Calculations on the perfect 60° dislocation in Ge (No. 227) (Burgers vector 1/2⟨110⟩, line along ⟨110⟩, glide plane (111), core structure: glide set, with a 5/7 ring and a single period, dipole array with cores 20 Å apart) with r2SCAN (remark: not checked against measurements; the cell has little or no gap, so it may not be converged) yield a shortest Ge-Ge bond length at the dislocation core of 2.38 angstrom and a maximum Ge–Ge bond length at the dislocation core of 2.66 angstrom.